We ran HSE06 on r2SCAN geometries on an In atom (bonded to 4 O; 3.60 Å from the defect) at an O vacancy holding two H (charge 0; as two H on metals; the missing O was bonded to 2 Ga and 1 Zn; nearest metals Zn at 1.8 Å, Ga at 2.0 Å, Ga at 2.2 Å, In at 3.6 Å and Zn at 3.7 Å) in amorphous InGaZnO4 (cooled at 270 K/ps) (remark: such values missed their lab check, which had only other elements; a learned potential made the glass; includes a lasting rearrangement of the glass) and found that its indium-115 quadrupolar coupling C_Q is 188 MHz.